TASK run on extra Ag atom at an interstitial site near the amorphous HfO2/amorphous InGaZn4O7 interface, interface 2, 3.7 Å into a-InGaZn4O7, charge +5: bonded to 4 O, charge +1: bonded to 3 O + 3 Zn (remark: one site in one model; shallow levels aren't counted; includes a wider rearrangement of the stack; the defect moves or rebonds away from this site; its depth differs with its charge) finished: stable charge state q at EF = EV (amorphous InGaZn4O7) = 4 e, defect charge state with the Fermi level at the conduction band edge of amorphous InGaZn4O7 = 1 e
TASK on r2SCAN geometries run on Si3Ge:Be (P-4m2, [Be] = 7.5×10²⁰ cm⁻³, 2.08% of Si sites), ordered alloy, periodic neutral dopants, 2Si+2Ge neighbor site, undoped r2SCAN lattice parameters, site sym. mm2, w/o SOC (remark: the same calculation in HSE06 missed its lab check; another form is close in energy, and other methods may prefer it) finished: rigid-band m*_opt of the dopant-free host at matched hole concentration = 0.344 mₑ, unscreened plasma energy of the undoped host in the rigid-band approximation at the same hole concentration = 2.46 eV